| formula | symmetry | theory | transverse speed of sound in a polycrystal [km/s] | elastic Debye temperature [K] |
|---|---|---|---|---|
| Y2ZnCo3 | R-3m | DFT (PBEsol) | 2.120 | 287.1 |